GGA-PBE gives Zn2SiGeP4 [I-4, tetragonal] a volume per atom of 20.2 Å³ per atom.